Calculated properties

SevenNet-0 (machine-learned potential) predicts that PbPdS2 (space group Imma, no. 74) (remark: doubtful: it relaxed to a cell whose proportions differ from the given one's by over 8%) has a volume of 23.6 Å³ per atom.
DFT (PBE) gives TaNbMo3 (space group R3m, no. 160) (+1.2% strain applied along the [1-100] axis) a volume of 16.7 Å³ per atom.
vdW-DF2 predicts that Se (space group Pmma, no. 51) ((100)-plane biaxial strain: +1.2%) has a density of states within about 0.2 eV of the Fermi level of 0.670 states/eV per atom, an energy relative to the unstrained cell of 1.869 meV/atom and a mean in-plane stress, positive in tension of 0.732 GPa.
PET-OMat-S (machine-learned potential) predicts that ordered HgSe0.8Te0.2 (space group I-4m2, no. 119) (-1% strain applied along the [001] axis) has a volume of 32.0 Å³ per atom.
AM05 gives nordenskiöldine (CaB2SnO6) (P = 12 GPa) (remark: doubtful) a hole mass (harmonic mean over directions) of 2.507 m_e.
optB88-vdW predicts that ordered Zr0.25Ti0.75Si (space group Pm, no. 6) has a density of states within about 0.2 eV of the Fermi level of 0.320 states/eV per atom.
DFT (PBE) predicts that alpha′-Ag3In (+3% strain applied along the [001] axis) (remark: doubtful: the k-mesh, or the interpolation on it, may be too coarse) has an energy relative to the unstrained cell of -1.674 meV/atom and a uniaxial stress, positive in tension of 0.051 GPa.
DFT-LDA predicts that WMoO6 (space group Amm2) (remark: doubtful: it includes the strain energy of another functional's geometry) has an energy of formation of -2.27 eV per atom.
WC gives LiC (space group Immm, no. 71) (remark: doubtful: it includes the strain energy of another functional's geometry) an energy of formation of 0.02 eV per atom. Experiment gives it a formation enthalpy of -14.2 kcal/mol for Li2C2 (orthorhombic).
PBE+U predicts that Lu2MoN2O2 (space group P-6m2, no. 187) (P = 2.5 GPa) has a density of states within about 0.2 eV of the Fermi level of 0.229 states/eV per atom and a largest spin moment on one atom of 0.412 μB.
PBE+D3(BJ) predicts that SbVAs2I2 (space group P-6m2, no. 187) has a net moment of 0.16 μB per atom.
DFT (PBE) gives Cd2In3GaO8 (space group R-3m) (-0.8% biaxial strain in the (0001) plane) a calculated smallest direct gap of 1.030 eV.